Simulation summary

1. Zn2SiO4 (space group Pbam, no. 55): MACE-MPA-0 (machine-learned potential) E_form -2.00 eV per atom; vs experiment: Zn2SiO4 (R-3): formation enthalpy -1636.7 kJ/mol (298 K)
2. Cd2Zn3S5 (space group Cm), Tl substituting for Cd (site 1 of 2), 1 in 6: PBE lattice constant a 6.888 Å, b lattice parameter 3.977 Å, c 16.75 Å, ⟨d_NN⟩ (dopant site, 4-fold coordination) 2.691 Å, relative change in volume per atom 1.662 %